{"compound": "GaN", "system": "pair made of a substitutional In impurity at the Ga site and a N vacancy (InGa–VN), Q = +2, S = 1/2, point group ~Cs", "method": "HSE", "total gallium spin population [electrons]": 0.36, "total indium spin population [electrons]": 0.25, "total nitrogen spin population [electrons]": 0.39}
{"compound": "GaP", "system": "pair made of a substitutional O impurity at the P site and H at an interstitial site (O_P–H_i), Q = +1, S = 1/2, point group ~Cs", "method": "r2SCAN on HSE06 geometries", "remark": "this charge is never the stable one", "total gallium spin population [electrons]": 0.43, "total hydrogen spin population [electrons]": 0.24, "total oxygen spin population [electrons]": 0.08, "total phosphorus spin population [electrons]": 0.25}